First-principles data

C2H3N3O5SZn2 (Pnma, No. 62) / r2SCAN+rVV10 shifted to the HSE06 gap / photon energy at which the direct absorption coefficient reaches 1 μm⁻¹ 6.98 eV / theoretical energy difference ΔE (absorption onset minus band gap) 0.48 eV / photon energy at which the direct absorption coefficient reaches 10 μm⁻¹ 7.25 eV / α_direct at λ = 589 nm 0.00 per μm / ideal solar conversion efficiency of a 0.5 micron thick PV cell without phonon-assisted absorption 0.0 %
NaAgTc2O8 (P-3m1) / r2SCAN shifted to the HSE06 gap / photon energy at which the direct absorption coefficient reaches 1 μm⁻¹ 3.50 eV / theoretical energy difference ΔE (absorption onset minus band gap) 0.06 eV / photon energy at which the direct absorption coefficient reaches 10 μm⁻¹ 3.53 eV / α_direct at λ = 589 nm 0.00 per μm / ideal solar conversion efficiency of a 0.5 micron thick PV cell without phonon-assisted absorption 1.2 %
CsNi(CN)2Cl (I4/mmm, No. 139) / r2SCAN shifted to the HSE06 gap / photon energy at which the direct absorption coefficient reaches 1 μm⁻¹ 4.19 eV / theoretical energy difference ΔE (absorption onset minus band gap) 0.23 eV / photon energy at which the direct absorption coefficient reaches 10 μm⁻¹ 4.19 eV / α_direct at λ = 589 nm 0.00 per μm / ideal solar conversion efficiency of a 0.5 micron thick PV cell without phonon-assisted absorption 0.0 %
RbNa2AgBr4 (Cmcm, No. 63) / r2SCAN+rVV10 shifted to the HSE06 gap / photon energy at which the direct absorption coefficient reaches 1 μm⁻¹ 4.21 eV / theoretical energy difference ΔE (absorption onset minus band gap) 0.05 eV / photon energy at which the direct absorption coefficient reaches 10 μm⁻¹ 5.07 eV / α_direct at λ = 589 nm 0.00 per μm / ideal solar conversion efficiency of a 0.5 micron thick PV cell without phonon-assisted absorption 0.0 %
ordered Hf0.5Ti0.5O2 (P2/c, No. 13) / r2SCAN shifted to the HSE06 gap / photon energy at which the direct absorption coefficient reaches 1 μm⁻¹ 5.13 eV / theoretical energy difference ΔE (absorption onset minus band gap) 0.30 eV / photon energy at which the direct absorption coefficient reaches 10 μm⁻¹ 5.26 eV / α_direct at λ = 589 nm 0.00 per μm / ideal solar conversion efficiency of a 0.5 micron thick PV cell without phonon-assisted absorption 0.0 %
RbAgTiF6 (P312, No. 149) / r2SCAN shifted to the HSE06 gap / photon energy at which the direct absorption coefficient reaches 1 μm⁻¹ 4.67 eV / theoretical energy difference ΔE (absorption onset minus band gap) 0.01 eV / photon energy at which the direct absorption coefficient reaches 10 μm⁻¹ 4.73 eV / α_direct at λ = 589 nm 0.00 per μm / ideal solar conversion efficiency of a 0.5 micron thick PV cell without phonon-assisted absorption 0.0 %
C18H20N8NiO2 (P-1) / r2SCAN+rVV10 shifted to the HSE06 gap / photon energy at which the direct absorption coefficient reaches 1 μm⁻¹ 4.86 eV / theoretical energy difference ΔE (absorption onset minus band gap) 1.26 eV / photon energy at which the direct absorption coefficient reaches 10 μm⁻¹ 5.12 eV / α_direct at λ = 589 nm 0.00 per μm / ideal solar conversion efficiency of a 0.5 micron thick PV cell without phonon-assisted absorption 0.0 %
Pb7Cl2F12 (P-6, No. 174) / r2SCAN shifted to the HSE06 gap+SOC / photon energy at which the direct absorption coefficient reaches 1 μm⁻¹ 5.00 eV / theoretical energy difference ΔE (absorption onset minus band gap) 0.06 eV / photon energy at which the direct absorption coefficient reaches 10 μm⁻¹ 5.26 eV / α_direct at λ = 589 nm 0.00 per μm / ideal solar conversion efficiency of a 0.5 micron thick PV cell without phonon-assisted absorption 0.0 %
C14H12Br2HgN2O4 (C2/c, No. 15) / r2SCAN+rVV10 shifted to the HSE06 gap / photon energy at which the direct absorption coefficient reaches 1 μm⁻¹ 4.45 eV / theoretical energy difference ΔE (absorption onset minus band gap) 0.10 eV / photon energy at which the direct absorption coefficient reaches 10 μm⁻¹ 4.62 eV / α_direct at λ = 589 nm 0.00 per μm / ideal solar conversion efficiency of a 0.5 micron thick PV cell without phonon-assisted absorption 0.0 %
K2ZnCr2O8·2H2O (C2/c) / r2SCAN shifted to the HSE06 gap / photon energy at which the direct absorption coefficient reaches 1 μm⁻¹ 4.29 eV / theoretical energy difference ΔE (absorption onset minus band gap) 0.13 eV / photon energy at which the direct absorption coefficient reaches 10 μm⁻¹ 4.35 eV / α_direct at λ = 589 nm 0.00 per μm / ideal solar conversion efficiency of a 0.5 micron thick PV cell without phonon-assisted absorption 0.0 %
UO2(SeO4) (P21/c, No. 14) / r2SCAN shifted to the HSE06 gap+SOC / photon energy at which the direct absorption coefficient reaches 1 μm⁻¹ 4.05 eV / theoretical energy difference ΔE (absorption onset minus band gap) 0.04 eV / photon energy at which the direct absorption coefficient reaches 10 μm⁻¹ 4.49 eV / α_direct at λ = 589 nm 0.00 per μm / ideal solar conversion efficiency of a 0.5 micron thick PV cell without phonon-assisted absorption 0.0 %
LiGdUF8 (I-4, No. 82) / r2SCAN+U shifted to the HSE06 gap / photon energy at which the direct absorption coefficient reaches 1 μm⁻¹ 4.85 eV / theoretical energy difference ΔE (absorption onset minus band gap) 1.39 eV / photon energy at which the direct absorption coefficient reaches 10 μm⁻¹ 7.10 eV / α_direct at λ = 589 nm 0.00 per μm / ideal solar conversion efficiency of a 0.5 micron thick PV cell without phonon-assisted absorption 0.1 %